Compound, Space group, Functional, Remark, CBM effective mass [m_e]
BeCu₂Br₄, I4̄2m, r²SCAN+D4, -, 0.28
Rb₂KAlF₆, P3̄m1, r²SCAN, -, 0.71
LiAlS₂, I4̄2d, r²SCAN+rVV10, -, 0.42
CaMg₅P₄, P3̄m1, r²SCAN, -, 0.45
KMg2Cd2As3, R-3m, r²SCAN, -, 0.07
Rb₃AsO₄, P6₃, r²SCAN, -, 0.61
LuIn2Ga2N5, Imm2, r²SCAN, -, 0.14
CsRbAuSb, P21/m, GGA-PBEsol, doubtful, 0.49